Relaxed structures from a DFT study of P at the coincidence interface of Mo(110) with two sheets of graphene

They can include metastable forms and reference structures, such as a clean host or a free molecule. Learned potentials proposed many of the starting structures, and made any amorphous part.

A periodic cell (127 Mo and 1 P atoms), relaxed in r2SCAN+rVV10:
128
Lattice="12.5754 0 0 0 12.5754 0 0 0 12.5754" pbc="T T T"
P 0.001 0.001 0
Mo 3.131 0 0.001
Mo 6.288 0.001 0
Mo -0.001 3.13 0
Mo 3.141 3.142 -0.001
Mo 6.286 3.144 0
Mo 9.432 3.143 0
Mo 0 6.288 0
Mo 3.143 6.288 0
Mo 6.287 6.288 0
Mo 9.431 6.288 0
Mo 0 9.447 -0.001
Mo 3.143 9.433 -0.001
Mo 6.288 9.432 -0.001
Mo 9.434 9.434 0
Mo 1.565 1.565 1.565
Mo 4.714 1.573 1.571
Mo 7.859 1.572 1.571
Mo 11.009 1.568 1.566
Mo 1.571 4.715 1.57
Mo 4.713 4.715 1.572
Mo 7.861 4.714 1.571
Mo 11.004 4.716 1.571
Mo 1.57 7.861 1.57
Mo 4.713 7.863 1.572
Mo 7.862 7.863 1.571
Mo 11.003 7.862 1.571
Mo 1.567 11.011 1.564
Mo 4.715 11.006 1.57
Mo 7.86 11.004 1.571
Mo 11.009 11.01 1.567
Mo -0.001 0.001 3.131
Mo 3.142 0.001 3.143
Mo 6.287 0.001 3.142
Mo 9.432 0.001 3.142
Mo -0.001 3.143 3.141
Mo 3.138 3.14 3.138
Mo 6.287 3.143 3.142
Mo 9.435 3.141 3.139
Mo 0 6.289 3.143
Mo 3.141 6.289 3.141
Mo 6.287 6.289 3.146
Mo 9.434 6.289 3.141
Mo 0 9.434 3.141
Mo 3.139 9.437 3.138
Mo 6.287 9.435 3.141
Mo 9.436 9.438 3.139
Mo 1.57 1.572 4.714
Mo 4.712 1.573 4.713
Mo 7.862 1.573 4.713
Mo 11.004 1.572 4.714
Mo 1.571 4.714 4.713
Mo 4.715 4.717 4.716
Mo 7.857 4.718 4.716
Mo 11.003 4.714 4.713
Mo 1.572 7.863 4.713
Mo 4.716 7.86 4.716
Mo 7.859 7.86 4.715
Mo 11.004 7.863 4.712
Mo 1.571 11.004 4.715
Mo 4.713 11.004 4.713
Mo 7.862 11.005 4.713
Mo 11.004 11.005 4.715
Mo 0 0.001 6.287
Mo 3.142 0 6.288
Mo 6.287 0.001 6.287
Mo 9.433 0.001 6.287
Mo 0 3.144 6.288
Mo 3.141 3.142 6.287
Mo 6.287 3.148 6.288
Mo 9.434 3.142 6.288
Mo 0 6.288 6.287
Mo 3.147 6.288 6.287
Mo 6.287 6.288 6.287
Mo 9.428 6.288 6.288
Mo 0 9.432 6.287
Mo 3.141 9.434 6.287
Mo 6.288 9.428 6.287
Mo 9.434 9.434 6.287
Mo 1.571 1.571 7.86
Mo 4.713 1.571 7.862
Mo 7.862 1.573 7.862
Mo 11.004 1.572 7.86
Mo 1.571 4.714 7.862
Mo 4.715 4.716 7.859
Mo 7.859 4.717 7.859
Mo 11.003 4.713 7.862
Mo 1.572 7.862 7.862
Mo 4.717 7.859 7.859
Mo 7.86 7.859 7.859
Mo 11.004 7.863 7.862
Mo 1.571 11.004 7.86
Mo 4.713 11.004 7.862
Mo 7.863 11.004 7.862
Mo 11.004 11.004 7.86
Mo 0 0 9.444
Mo 3.143 0 9.433
Mo 6.288 0 9.432
Mo 9.433 0 9.432
Mo 0 3.142 9.433
Mo 3.139 3.139 9.436
Mo 6.288 3.142 9.434
Mo 9.436 3.139 9.437
Mo -0.001 6.288 9.432
Mo 3.141 6.288 9.433
Mo 6.287 6.288 9.429
Mo 9.433 6.288 9.434
Mo 0 9.434 9.433
Mo 3.14 9.435 9.435
Mo 6.288 9.434 9.433
Mo 9.437 9.436 9.436
Mo 1.566 1.566 11.007
Mo 4.715 1.572 11.004
Mo 7.86 1.571 11.005
Mo 11.008 1.566 11.01
Mo 1.572 4.715 11.003
Mo 4.713 4.713 11.004
Mo 7.862 4.714 11.003
Mo 11.004 4.715 11.004
Mo 1.57 7.86 11.004
Mo 4.713 7.862 11.004
Mo 7.862 7.862 11.003
Mo 11.004 7.861 11.005
Mo 1.565 11.008 11.009
Mo 4.716 11.004 11.003
Mo 7.861 11.004 11.004
Mo 11.01 11.011 11.009
Mo 9.444 0.001 12.574

A periodic cell (128 Mo and 1 P atoms), relaxed in r2SCAN+rVV10:
129
Lattice="12.5754 0 0 0 12.5754 0 0 0 12.5754" pbc="T T T"
P 1.572 0 0.001
Mo 3.724 -0.001 -0.001
Mo 6.385 0 -0.001
Mo 9.334 0 0.003
Mo 11.995 0.001 0.004
Mo 3.175 3.159 0.001
Mo 6.305 3.162 0.001
Mo 9.414 3.162 0.002
Mo 12.543 3.16 0.001
Mo 0.002 6.288 0.003
Mo 3.142 6.287 0
Mo 6.288 6.288 0.001
Mo 9.431 6.288 0.002
Mo 3.177 9.415 0.001
Mo 6.306 9.413 0.001
Mo 9.414 9.414 0.002
Mo 12.544 9.417 0.002
Mo 1.57 1.632 1.631
Mo 4.781 1.64 1.641
Mo 7.86 1.594 1.596
Mo 10.939 1.642 1.643
Mo 1.574 4.72 1.569
Mo 4.718 4.73 1.577
Mo 7.86 4.727 1.578
Mo 11.003 4.73 1.578
Mo 4.718 7.846 1.577
Mo 7.859 7.85 1.578
Mo 11.003 7.847 1.579
Mo 1.573 7.856 1.57
Mo 1.572 10.945 1.631
Mo 4.779 10.935 1.641
Mo 10.94 10.937 1.643
Mo 7.859 10.982 1.596
Mo 0.002 6.288 3.149
Mo 3.143 6.288 3.147
Mo 6.286 6.288 3.149
Mo 9.433 6.288 3.149
Mo 3.176 0 3.159
Mo 6.305 0 3.163
Mo 9.414 0 3.164
Mo 12.543 0 3.161
Mo 3.15 3.166 3.167
Mo 6.295 3.165 3.165
Mo 9.423 3.165 3.167
Mo 12.567 3.168 3.168
Mo 3.151 9.408 3.167
Mo 6.295 9.412 3.166
Mo 9.423 9.411 3.166
Mo 12.569 9.409 3.168
Mo 1.573 1.57 4.72
Mo 4.717 1.576 4.731
Mo 7.859 1.577 4.728
Mo 11.003 1.576 4.731
Mo 1.572 4.717 4.717
Mo 4.718 4.72 4.721
Mo 7.859 4.719 4.719
Mo 11.003 4.72 4.722
Mo 1.572 7.859 4.717
Mo 4.718 7.856 4.722
Mo 7.859 7.857 4.719
Mo 11.002 7.855 4.722
Mo 1.573 11.006 4.721
Mo 4.717 10.999 4.731
Mo 7.859 10.999 4.728
Mo 11.003 11.001 4.731
Mo 0.002 0 6.29
Mo 3.141 0 6.288
Mo 6.287 -0.001 6.289
Mo 9.432 0.001 6.29
Mo 0.001 3.147 6.29
Mo 3.143 3.147 6.289
Mo 6.287 3.148 6.289
Mo 9.432 3.149 6.29
Mo 0.005 6.288 6.29
Mo 3.139 6.287 6.288
Mo 6.282 6.287 6.289
Mo 9.437 6.288 6.289
Mo 0.001 9.428 6.29
Mo 3.143 9.428 6.288
Mo 6.287 9.427 6.288
Mo 9.432 9.427 6.289
Mo 4.716 1.575 7.847
Mo 11.002 1.576 7.848
Mo 4.716 10.999 7.847
Mo 11.002 11 7.847
Mo 1.571 1.569 7.858
Mo 7.86 1.576 7.85
Mo 1.572 4.716 7.861
Mo 4.717 4.72 7.856
Mo 7.86 4.718 7.859
Mo 11.002 4.72 7.856
Mo 1.572 7.858 7.861
Mo 4.716 7.855 7.856
Mo 7.86 7.856 7.859
Mo 11.002 7.856 7.857
Mo 1.571 11.005 7.858
Mo 7.86 10.999 7.85
Mo 3.176 0 9.417
Mo 6.305 0 9.414
Mo 9.414 0 9.415
Mo 12.543 0.001 9.419
Mo 3.15 3.166 9.41
Mo 6.296 3.164 9.412
Mo 9.424 3.164 9.413
Mo 12.568 3.167 9.411
Mo 0.001 6.288 9.431
Mo 3.142 6.287 9.429
Mo 6.287 6.287 9.43
Mo 9.433 6.287 9.429
Mo 3.152 9.408 9.41
Mo 6.296 9.41 9.411
Mo 9.424 9.411 9.413
Mo 12.569 9.409 9.412
Mo 1.572 1.63 10.947
Mo 4.78 1.639 10.935
Mo 10.94 1.64 10.938
Mo 1.573 10.944 10.947
Mo 4.78 10.934 10.935
Mo 10.938 10.935 10.937
Mo 7.86 1.593 10.982
Mo 1.571 4.719 11.008
Mo 4.716 4.728 10.999
Mo 7.86 4.726 11
Mo 11.002 4.73 11.001
Mo 4.716 7.845 11
Mo 7.859 7.849 11
Mo 11.001 7.846 11.001
Mo 1.57 7.855 11.009
Mo 7.859 10.982 10.982

A periodic cell (88 C, 95 Mo and 1 P atoms), relaxed in r2SCAN+rVV10 with the first 60 atoms held:
184
Lattice="1.8149 10.2666 0 -9.9819 5.1333 0 1.5356 -0.8638 19.158" pbc="T T T"
C -5.473 10.73 13.515
C -4.086 11.024 13.556
C -4.894 8.398 13.664
C -3.52 8.694 13.7
C -5.863 9.403 13.68
C -3.122 10.023 13.72
C -6.438 11.729 13.681
C -6.036 13.057 13.738
C -4.665 13.352 13.743
C -3.699 12.345 13.768
C -5.284 7.086 13.942
C -6.088 4.4 14.004
C 2.191 6.304 14.019
C -2.564 7.698 13.98
C -7.204 9.109 14.049
C -6.99 14.052 14.034
C -4.173 2.376 14.132
C -4.732 4.732 14.127
C -8.411 5.111 14.133
C -7.046 5.419 14.098
C -4.325 6.07 14.054
C -2.96 6.374 14.087
C -6.639 6.76 14.107
C -1.772 10.313 14.091
C 1.794 4.966 14.169
C 1.209 7.289 14.19
C -7.604 7.77 14.231
C -1.184 7.99 14.183
C 1.611 8.627 14.218
C -0.783 9.33 14.216
C 0.599 0.989 14.321
C -1.795 1.696 14.327
C 0.995 2.318 14.279
C -3.769 3.719 14.279
C -2.386 4.034 14.284
C 0.403 4.657 14.289
C -1.989 5.363 14.285
C -0.193 6.996 14.263
C 0.618 9.624 14.3
C -1.373 11.651 14.26
C -0.797 0.695 14.408
C -1.396 3.029 14.396
C 0.005 3.324 14.389
C -0.593 5.658 14.356
Mo -6.158 7.075 16.447
Mo 1.085 1.962 16.542
Mo -7.962 4.524 16.469
Mo -5.227 4.489 16.457
Mo -2.489 4.467 16.54
Mo -3.43 7.044 16.461
Mo 2.043 7.047 16.482
Mo -0.707 7.073 16.534
Mo -7.042 9.609 16.457
Mo -4.327 9.641 16.536
Mo -1.64 9.649 16.503
Mo 1.114 9.608 16.546
Mo -5.235 12.199 16.531
Mo -2.529 12.222 16.48
Mo -1.604 1.899 16.568
Mo 0.206 4.518 16.552
Mo -3.146 2.802 1.748
Mo -0.412 2.798 1.74
Mo -9.492 5.364 1.736
Mo -6.778 5.371 1.732
Mo -4.061 5.371 1.742
Mo -7.679 7.932 1.731
Mo -4.964 7.939 1.735
Mo -2.232 7.926 1.74
Mo 0.489 7.937 1.744
Mo -8.582 10.504 1.732
Mo -5.868 10.501 1.732
Mo -3.142 10.497 1.744
Mo -0.423 10.501 1.745
Mo -6.771 13.071 1.732
Mo -4.059 13.071 1.74
Mo -1.318 5.365 1.75
Mo -1.325 1.52 3.958
Mo -7.686 4.095 3.974
Mo -4.95 4.087 3.972
Mo -2.232 4.092 3.961
Mo 0.492 4.088 3.962
Mo -8.583 6.653 3.957
Mo -5.865 6.655 3.959
Mo -3.133 6.653 3.967
Mo -0.418 6.654 3.974
Mo -6.779 9.221 3.958
Mo -4.042 9.216 3.959
Mo -1.323 9.214 3.966
Mo 1.396 9.219 3.957
Mo -7.688 11.789 3.962
Mo -4.959 11.79 3.953
Mo -2.239 11.788 3.957
Mo -5.867 10.511 6.141
Mo 0.471 0.244 6.211
Mo -3.114 2.808 6.199
Mo -0.411 2.808 6.172
Mo -6.77 5.372 6.193
Mo -4.048 5.381 6.195
Mo -1.333 5.371 6.221
Mo 1.374 5.37 6.196
Mo -7.69 7.923 6.178
Mo -4.953 7.934 6.156
Mo -2.227 7.928 6.215
Mo 0.494 7.943 6.226
Mo -3.127 10.519 6.165
Mo -0.413 10.497 6.17
Mo -6.776 13.076 6.171
Mo -4.038 13.091 6.181
P -1.323 1.512 8.171
Mo -2.206 4.043 8.295
Mo -5.862 6.638 8.323
Mo -6.767 9.195 8.308
Mo -4.068 9.265 8.305
Mo -7.671 11.744 8.332
Mo -4.953 11.837 8.289
Mo -2.192 11.765 8.323
Mo -7.696 4.118 8.357
Mo -4.917 4.068 8.368
Mo 0.499 4.106 8.393
Mo -8.628 6.677 8.351
Mo -3.115 6.701 8.379
Mo -0.41 6.656 8.428
Mo -1.34 9.227 8.378
Mo 1.365 9.239 8.353
C -6.497 10.38 10.437
C -5.089 10.672 10.42
C -5.9 8.042 10.456
C -4.497 8.338 10.506
C -6.897 9.044 10.544
C -4.095 9.667 10.53
C -4.689 12.005 10.516
C -5.692 13.01 10.496
C -7.11 4.079 10.61
C -5.303 5.71 10.64
C 1.12 5.936 10.635
C -6.302 6.705 10.581
C -2.704 9.983 10.551
C -7.482 11.388 10.591
C -3.292 12.313 10.602
C -7.087 12.72 10.604
C -5.706 4.371 10.653
C -7.699 6.41 10.735
C -3.519 7.327 10.697
C -2.151 7.635 10.736
C -8.287 8.731 10.684
C -1.737 8.978 10.723
C -2.299 11.325 10.725
C -4.717 3.384 10.778
C 0.715 4.592 10.791
C -8.097 5.073 10.781
C -3.918 6.004 10.811
C 0.162 6.952 10.771
C 1.302 2.263 10.896
C -1.197 6.616 10.869
C 0.573 8.286 10.903
C 1.934 8.592 10.875
C -0.388 9.3 10.975
C 2.334 9.913 11.032
C -3.362 3.677 11.112
C -0.628 4.295 11.144
C -2.964 5.006 11.11
C -1.595 5.303 11.14
C -0.003 10.609 11.248
C -0.973 11.613 11.163
C -0.437 0.639 11.302
C -0.039 1.969 11.266
C -2.4 2.672 11.314
C -1.016 2.972 11.345
Mo -6.163 3.218 18.649
Mo -7.047 5.78 18.642
Mo -4.333 5.79 18.639
Mo -5.221 8.355 18.639
Mo 0.213 0.65 18.708
Mo -3.446 3.214 18.682
Mo -0.7 3.22 18.72
Mo 2.048 3.226 18.674
Mo -1.609 5.785 18.704
Mo 1.136 5.794 18.671
Mo -2.514 8.339 18.669
Mo 0.205 8.347 18.683
Mo 2.925 8.357 18.672
Mo -6.142 10.932 18.655
Mo -3.433 10.907 18.665
Mo -0.724 10.906 18.689

A periodic cell (88 C, 95 Mo and 1 P atoms), relaxed in r2SCAN+rVV10 with the first 60 atoms held:
184
Lattice="1.8149 10.2666 0 -9.9819 5.1333 0 1.5356 -0.8638 19.158" pbc="T T T"
C -5.473 10.73 13.515
C -4.086 11.024 13.556
C -4.894 8.398 13.664
C -3.52 8.694 13.7
C -5.863 9.403 13.68
C -3.122 10.023 13.72
C -6.438 11.729 13.681
C -6.036 13.057 13.738
C -4.665 13.352 13.743
C -3.699 12.345 13.768
C -5.284 7.086 13.942
C -6.088 4.4 14.004
C 2.191 6.304 14.019
C -2.564 7.698 13.98
C -7.204 9.109 14.049
C -6.99 14.052 14.034
C -4.173 2.376 14.132
C -4.732 4.732 14.127
C -8.411 5.111 14.133
C -7.046 5.419 14.098
C -4.325 6.07 14.054
C -2.96 6.374 14.087
C -6.639 6.76 14.107
C -1.772 10.313 14.091
C 1.794 4.966 14.169
C 1.209 7.289 14.19
C -7.604 7.77 14.231
C -1.184 7.99 14.183
C 1.611 8.627 14.218
C -0.783 9.33 14.216
C 0.599 0.989 14.321
C -1.795 1.696 14.327
C 0.995 2.318 14.279
C -3.769 3.719 14.279
C -2.386 4.034 14.284
C 0.403 4.657 14.289
C -1.989 5.363 14.285
C -0.193 6.996 14.263
C 0.618 9.624 14.3
C -1.373 11.651 14.26
C -0.797 0.695 14.408
C -1.396 3.029 14.396
C 0.005 3.324 14.389
C -0.593 5.658 14.356
Mo -6.158 7.075 16.447
Mo 1.085 1.962 16.542
Mo -7.962 4.524 16.469
Mo -5.227 4.489 16.457
Mo -2.489 4.467 16.54
Mo -3.43 7.044 16.461
Mo 2.043 7.047 16.482
Mo -0.707 7.073 16.534
Mo -7.042 9.609 16.457
Mo -4.327 9.641 16.536
Mo -1.64 9.649 16.503
Mo 1.114 9.608 16.546
Mo -5.235 12.199 16.531
Mo -2.529 12.222 16.48
Mo -1.604 1.899 16.568
Mo 0.206 4.518 16.552
Mo -3.144 2.8 1.749
Mo -0.41 2.796 1.739
Mo -9.487 5.365 1.737
Mo -6.779 5.374 1.732
Mo -4.055 5.372 1.74
Mo -1.318 5.367 1.744
Mo -7.674 7.929 1.73
Mo -4.963 7.935 1.733
Mo -2.227 7.926 1.748
Mo 0.494 7.937 1.737
Mo -8.584 10.5 1.739
Mo -5.868 10.5 1.731
Mo -3.144 10.493 1.737
Mo -6.77 13.067 1.733
Mo -4.052 13.068 1.739
Mo -0.423 10.502 1.75
Mo -1.319 1.514 3.963
Mo -7.68 4.09 3.961
Mo -4.96 4.092 3.954
Mo -2.226 4.086 3.955
Mo 0.499 4.085 3.957
Mo -8.592 6.657 3.976
Mo -5.859 6.65 3.97
Mo -3.136 6.654 3.957
Mo -0.412 6.656 3.968
Mo -6.769 9.218 3.956
Mo -4.037 9.218 3.958
Mo -1.317 9.214 3.971
Mo 1.394 9.22 3.967
Mo -7.683 11.791 3.964
Mo -4.95 11.788 3.954
Mo -2.232 11.786 3.96
Mo -5.859 10.501 6.14
Mo 0.494 0.227 6.209
Mo -3.143 2.807 6.155
Mo -0.433 2.805 6.213
Mo -6.775 5.372 6.194
Mo -4.027 5.368 6.194
Mo -1.322 5.381 6.18
Mo 1.389 5.361 6.181
Mo -7.685 7.922 6.19
Mo -4.948 7.933 6.164
Mo -2.227 7.93 6.217
Mo 0.493 7.946 6.227
Mo -3.112 10.512 6.173
Mo -0.399 10.506 6.209
Mo -6.774 13.078 6.162
Mo -4.037 13.094 6.17
P -2.225 4.09 8.16
Mo -1.343 1.56 8.287
Mo -7.682 4.124 8.338
Mo -4.893 4.075 8.334
Mo 0.477 4.109 8.349
Mo -5.843 6.639 8.342
Mo -6.762 9.192 8.3
Mo -4.044 9.275 8.304
Mo -7.65 11.755 8.325
Mo -4.947 11.832 8.294
Mo -3.105 6.638 8.36
Mo -0.404 6.643 8.401
Mo -8.61 6.683 8.398
Mo -1.332 9.225 8.404
Mo 1.367 9.172 8.39
Mo -2.223 11.781 8.362
C -6.533 10.368 10.438
C -5.125 10.661 10.415
C -5.932 8.031 10.472
C -4.532 8.324 10.527
C -6.933 9.035 10.544
C -4.134 9.653 10.536
C -2.746 9.972 10.544
C -4.724 11.995 10.515
C -5.724 12.998 10.464
C -7.138 4.069 10.581
C 1.077 5.924 10.639
C -6.331 6.695 10.601
C -7.522 11.374 10.575
C -3.329 12.308 10.613
C -7.123 12.705 10.554
C -5.735 4.362 10.675
C -8.132 5.063 10.718
C -5.337 5.7 10.703
C -7.731 6.402 10.707
C -3.56 7.312 10.748
C -8.325 8.725 10.68
C -1.783 8.961 10.704
C -2.342 11.317 10.715
C -4.749 3.377 10.817
C 0.671 4.583 10.803
C 0.116 6.933 10.777
C -2.196 7.62 10.785
C 0.529 8.272 10.825
C 1.892 8.581 10.794
C 1.268 2.256 10.869
C -3.96 5.994 10.908
C -1.242 6.607 10.937
C -0.428 9.293 10.878
C 2.293 9.902 10.944
C -1.004 11.614 11.101
C -0.478 0.63 11.218
C -0.082 1.963 11.21
C -3.411 3.673 11.202
C -0.665 4.294 11.198
C -3.012 5.001 11.221
C -1.636 5.3 11.218
C -0.037 10.607 11.159
C -2.439 2.67 11.321
C -1.054 2.969 11.355
Mo -6.161 3.219 18.648
Mo -7.048 5.78 18.642
Mo -4.329 5.792 18.637
Mo -5.223 8.353 18.642
Mo -6.139 10.932 18.65
Mo 0.216 0.649 18.708
Mo -3.447 3.213 18.682
Mo -0.698 3.218 18.719
Mo 2.051 3.226 18.673
Mo -1.609 5.786 18.7
Mo 1.136 5.792 18.676
Mo -2.511 8.34 18.674
Mo 0.207 8.347 18.678
Mo 2.924 8.356 18.676
Mo -3.435 10.904 18.662
Mo -0.721 10.905 18.688

A periodic cell (88 C, 95 Mo and 1 P atoms), relaxed in r2SCAN+rVV10 with the first 60 atoms held:
184
Lattice="1.8149 10.2666 0 -9.9819 5.1333 0 1.5356 -0.8638 19.158" pbc="T T T"
C -5.473 10.73 13.515
C -4.086 11.024 13.556
C -4.894 8.398 13.664
C -3.52 8.694 13.7
C -5.863 9.403 13.68
C -3.122 10.023 13.72
C -6.438 11.729 13.681
C -6.036 13.057 13.738
C -4.665 13.352 13.743
C -3.699 12.345 13.768
C -5.284 7.086 13.942
C -6.088 4.4 14.004
C 2.191 6.304 14.019
C -2.564 7.698 13.98
C -7.204 9.109 14.049
C -6.99 14.052 14.034
C -4.173 2.376 14.132
C -4.732 4.732 14.127
C -8.411 5.111 14.133
C -7.046 5.419 14.098
C -4.325 6.07 14.054
C -2.96 6.374 14.087
C -6.639 6.76 14.107
C -1.772 10.313 14.091
C 1.794 4.966 14.169
C 1.209 7.289 14.19
C -7.604 7.77 14.231
C -1.184 7.99 14.183
C 1.611 8.627 14.218
C -0.783 9.33 14.216
C 0.599 0.989 14.321
C -1.795 1.696 14.327
C 0.995 2.318 14.279
C -3.769 3.719 14.279
C -2.386 4.034 14.284
C 0.403 4.657 14.289
C -1.989 5.363 14.285
C -0.193 6.996 14.263
C 0.618 9.624 14.3
C -1.373 11.651 14.26
C -0.797 0.695 14.408
C -1.396 3.029 14.396
C 0.005 3.324 14.389
C -0.593 5.658 14.356
Mo -6.158 7.075 16.447
Mo 1.085 1.962 16.542
Mo -7.962 4.524 16.469
Mo -5.227 4.489 16.457
Mo -2.489 4.467 16.54
Mo -3.43 7.044 16.461
Mo 2.043 7.047 16.482
Mo -0.707 7.073 16.534
Mo -7.042 9.609 16.457
Mo -4.327 9.641 16.536
Mo -1.64 9.649 16.503
Mo 1.114 9.608 16.546
Mo -5.235 12.199 16.531
Mo -2.529 12.222 16.48
Mo -1.604 1.899 16.568
Mo 0.206 4.518 16.552
Mo -3.153 2.8 1.747
Mo -0.415 2.796 1.74
Mo -9.495 5.365 1.731
Mo -6.785 5.373 1.728
Mo -4.063 5.372 1.74
Mo -1.327 5.364 1.739
Mo -7.681 7.935 1.723
Mo -4.967 7.938 1.732
Mo -2.233 7.929 1.744
Mo 0.485 7.934 1.736
Mo -8.588 10.503 1.736
Mo -5.872 10.502 1.728
Mo -3.15 10.498 1.741
Mo -0.427 10.502 1.742
Mo -6.776 13.067 1.728
Mo -4.059 13.067 1.737
Mo -7.681 4.089 3.948
Mo 1.388 9.222 3.944
Mo -1.331 1.526 3.96
Mo -4.963 4.09 3.958
Mo -2.234 4.089 3.967
Mo 0.48 4.091 3.965
Mo -3.142 6.648 3.965
Mo -0.426 6.649 3.963
Mo -8.592 6.657 3.952
Mo -5.878 6.655 3.954
Mo -6.789 9.22 3.956
Mo -4.057 9.218 3.953
Mo -1.335 9.217 3.957
Mo -7.688 11.787 3.95
Mo -4.968 11.791 3.961
Mo -2.232 11.785 3.971
Mo -4.97 7.942 6.148
Mo 0.495 0.239 6.154
Mo -3.14 2.825 6.202
Mo -0.433 2.801 6.205
Mo -6.785 5.363 6.176
Mo -4.06 5.371 6.175
Mo -1.341 5.367 6.227
Mo 1.377 5.379 6.205
Mo -7.713 7.932 6.176
Mo -2.242 7.936 6.191
Mo 0.474 7.926 6.171
Mo -5.881 10.508 6.151
Mo -3.138 10.521 6.172
Mo -0.407 10.502 6.195
Mo -6.792 13.081 6.167
Mo -4.039 13.083 6.179
P 1.367 9.225 8.127
Mo -1.313 1.479 8.282
Mo -7.737 4.11 8.332
Mo -4.951 4.065 8.342
Mo -5.887 6.636 8.312
Mo -6.791 9.194 8.307
Mo -1.332 9.202 8.333
Mo -4.072 9.261 8.294
Mo -7.714 11.846 8.343
Mo -4.976 11.824 8.299
Mo -2.208 4.119 8.351
Mo 0.485 4.112 8.405
Mo -8.609 6.681 8.377
Mo -3.169 6.678 8.354
Mo -0.418 6.673 8.408
Mo -2.208 11.755 8.367
C -5.806 7.915 10.438
C -5.001 10.543 10.414
C -5.208 5.579 10.542
C -4.4 8.209 10.469
C -6.801 8.921 10.548
C -4 9.539 10.519
C -6.403 10.252 10.478
C -4.606 11.881 10.523
C -7.021 3.951 10.623
C -5.613 4.241 10.599
C -6.208 6.579 10.554
C -3.416 7.202 10.63
C -8.191 8.605 10.613
C -2.605 9.852 10.563
C -3.207 12.179 10.627
C -5.607 12.881 10.571
C -4.623 3.251 10.734
C 1.228 5.818 10.738
C -3.814 5.875 10.673
C -7.604 6.275 10.691
C -2.037 7.511 10.684
C -1.623 8.855 10.735
C -7.384 11.263 10.662
C 0.817 4.473 10.76
C -8.004 4.937 10.817
C -8.588 7.265 10.806
C -2.217 11.194 10.754
C -6.99 12.587 10.771
C -1.086 6.5 10.867
C 0.278 6.832 10.914
C -3.261 3.546 11.032
C -0.531 4.161 11.047
C -2.856 4.87 10.953
C -1.493 5.174 11.027
C 0.68 8.146 11.14
C 2.049 8.445 11.117
C -0.288 9.153 11.108
C -0.874 11.485 11.129
C 0.049 1.836 11.168
C 2.449 9.769 11.154
C -0.337 0.505 11.296
C -2.301 2.546 11.257
C -0.921 2.841 11.265
C 0.097 10.476 11.272
Mo -6.163 3.217 18.647
Mo -7.05 5.78 18.64
Mo -4.331 5.792 18.634
Mo -5.225 8.355 18.641
Mo -6.143 10.931 18.65
Mo 0.21 0.651 18.707
Mo -3.449 3.213 18.68
Mo -0.7 3.219 18.722
Mo 2.046 3.226 18.667
Mo -1.613 5.786 18.697
Mo 1.133 5.794 18.675
Mo -2.513 8.341 18.671
Mo 0.203 8.348 18.681
Mo 2.922 8.357 18.671
Mo -3.436 10.905 18.663
Mo -0.724 10.906 18.688
